3C-SiC, Ca-for-C substitution, charge +2, Ca relaxed off the site, no free-carrier scattering, 1e20 defects/cm³ by PBEsol (partly with r2SCAN force constants) + T-matrix and Boltzmann transport (remark: the same calculation in r2SCAN missed its lab check on dopants that give free carriers; the defect's scattering is probably a little low; may not be converged in the phonon mesh; from a small supercell, whose images affect the defect strongly) => phonon thermal conductivity at 300 K with defect-induced force-constant changes but no mass difference 181 W/m·K